Calculated properties

When a neutral tin interstitial in Sn<sub>4</sub>Ni<sub>2</sub>Pt (R-3m, No. 166) (pure-element reservoirs, 28-atom supercell) is calculated with r2SCAN+SOC (remark: doubtful: it includes the strain energy of another functional's geometry), the formation energy is 2.57 eV. We ran r2SCAN on Al<sub>4</sub>NiIr<sub>2</sub>Ru (110) (P4mm, No. 99) (6.3 Å thick film) and found that its density of states within about 0.2 eV of the Fermi level is 0.490 states/eV per atom. When lutetium on a lattice site (14-fold site) in δ-elemental chromium (doped with 6.25% lutetium) is calculated with HISS, the density of states within about 0.4 eV of the Fermi level is 0.459 states/eV per atom. We ran HLE16 on SrAuP (P213) and found that its computed smallest direct gap is 1.591 eV. We ran rVV10 on a two-dimensional structure of Ta<sub>2</sub>CSb<sub>2</sub> (R-3m, No. 166) (2 monolayers) (remark: doubtful) and found that its cleavage energy is 0.43 J/m². We ran HISS on neutral antisite platinum on the scandium sublattice in ZnPtSc (Cmcm, No. 63) (calculated in a cell of 36 atoms) and found that its density of states within about 0.4 eV of the Fermi level is 0.378 states/eV per atom. When SnIn<sub>2</sub>Br<sub>2</sub>I<sub>2</sub> (110) (C2/m, No. 12) (12.4 Å thick film) is calculated with HSEsol, the computed band gap is 2.33 eV. When CuCo<sub>3</sub> (11-20) (R-3m, No. 166) (7.4 Å thick film) is calculated with HSE06 (remark: doubtful: the cells may be in different spin or electronic states, so their differences needn't come from the stated change), the density of states within about 0.2 eV of the Fermi level is 0.213 states/eV per atom, the spin polarisation near the Fermi level is 27.56 % and the largest spin moment on one atom is 2.257 μB. When RhTa<sub>8</sub> (I4/mmm, No. 139) is calculated with PBEsol, the elastic constant C33 is 299.2 GPa, the elastic constant C44 is 75.78 GPa, the Poisson's ratio (Hill average) is 0.344, the longitudinal speed of sound in a polycrystal is 4.393 km/s, the transverse speed of sound in a polycrystal is 2.144 km/s and the elastic Debye temperature is 278.3 K. We ran SCAN+rVV10 on Zn<sub>3</sub>IrHf<sub>4</sub> (Pmmm, No. 47) and found that its density of states within about 0.4 eV of the Fermi level is 0.510 states/eV per atom. When MnCuCs<sub>2</sub>Cl<sub>6</sub> (100) (I4/mmm, No. 139) (10.8 Å thick film) is calculated with r2SCAN+rVV10, the ionization energy is 5.77 eV. When titanium incorporated on the zirconium sublattice in ordered Hf<sub>0.5</sub>Zr<sub>0.5</sub>Ir<sub>3</sub> (P4/mmm, No. 123) (1 of 4 replaced) is calculated with HSE06 (remark: doubtful: it includes the strain energy of another functional's geometry), the substitution energy is 0.29 eV. We ran r2SCAN+D3(BJ) on GaTa<sub>4</sub>C<sub>3</sub> (P6<sub>3</sub>/mmc, No. 194) and found that its formation energy is -0.71 eV per atom. We ran BEEF-vdW on AlPtMn (11-20) (P6<sub>3</sub>/mmc, No. 194) (8.6 Å thick film) and found that its density of states within about 0.2 eV of the Fermi level is 0.713 states/eV per atom, its spin polarisation near the Fermi level is -38.06 % and its largest spin moment on one atom is 3.617 μB. When ordered Mg<sub>1.5</sub>Zn<sub>1.5</sub>La (R3m, No. 160) is calculated with PET-OMAD-S (machine-learned potential) (remark: without LO-TO splitting), the highest zone-center phonon is 222 cm⁻¹. We ran PBEsol+DMFT on AlMnCr (100) (I4mm, No. 107) (7.1 Å thick film) and found that its largest lasting moment of a d shell in the paramagnet is 3.715 μB and its largest instantaneous moment of a d shell is 3.929 μB. When the (110) surface of GaAlNP (Pmc21) (6.1 Å film) is calculated with r2SCAN, the surface energy is 0.73 J/m². We ran MACE-MPA-0 (machine-learned potential) on a neutral Fe vacancy in BaFe2Al9 (P6/mmm) (24-atom cell, from the pure elements) and found that its formation energy is 1.62 eV. We ran r2SCAN+SOC on ZnW<sub>4</sub>Ta<sub>5</sub> (101) (P4/mmm, No. 123) (6.3 Å thick film) and found that its work function is 4.02 eV. We ran PET-OMat-S+D3(BJ) (machine-learned potential) on Sb<sub>2</sub>SeTe<sub>2</sub> (P2/m, No. 10) and found that its shear modulus (Hill average) is 18.79 GPa, its Young's modulus (Hill average) is 46.79 GPa and its Poisson's ratio (Hill average) is 0.245. When the (110) surface of ZrTi2Mn (P4/mmm) (4.2 Å film) is calculated with HSE06, the density of states within about 0.2 eV of the Fermi level is 0.789 states/eV per atom. When a neutral tin monovacancy (site 6 of 6) in ZnSn<sub>6</sub>CdO<sub>8</sub> (Pm, No. 6) (pure-element reservoirs, 32-atom supercell) is calculated with r2SCAN (remark: doubtful: it includes the strain energy of another functional's geometry), the formation energy is 1.71 eV. We ran r2SCAN+D3(BJ) on Ga<sub>7</sub>InPSb<sub>7</sub> (Cm, No. 8) and found that its computed widest gap near the Fermi level is 0.374 eV and its computed gap between filled and empty levels is 0.374 eV. When a neutral bromine interstitial in CdTlAsBr<sub>6</sub> (P312, No. 149) (pure-element reservoirs, 27-atom supercell) is calculated with r2SCAN, the formation energy is 0.80 eV. When SrMgS2O8 (R-3) is calculated with optB86b-vdW, the computed widest gap near the Fermi level is 6.218 eV and the computed gap between filled and empty levels is 6.218 eV. When Sn<sub>2</sub>RbKS<sub>3</sub> (R-3m, No. 166) is calculated with LDA, the electron effective mass is 0.22 electron masses. We ran HSE06 on tantalum incorporated on the platinum sublattice in pyrite platinum dinitride (1 of 8 replaced) and found that its computed gap between filled and empty levels is 0.437 eV, its net spin moment of the cell is 1 μB and its largest spin moment on one atom is 0.661 μB. When PbTe<sub>2</sub> (001) (Pa-3, No. 205) (7.6 Å thick film) is calculated with LDA, the electron affinity is 3.85 eV. We ran sX-LDA on ferrous tantalate (C2/m, No. 12) and found that its largest spin moment on one atom is 3.828 μB. When FeTa2O6 (P42/mnm) is measured, the ordered moment is 4.08 μB (for Fe). When La2Ni3Ga2 (P21/m) is calculated with r2SCAN+rVV10, the density of states within about 0.4 eV of the Fermi level is 0.649 states/eV per atom. We ran PBEsol on neutral antisite thallium on the rubidium sublattice in TlRbS (R3m, No. 160) (pure-element reservoirs, 36-atom supercell) and found that its formation energy is 1.21 eV. When a neutral sulfur monovacancy (site 4 of 4) in a sheet of scandium thiophosphate (calculated in a cell of 36 atoms) is calculated with HSE06 (remark: doubtful), the ionization energy is 6.74 eV.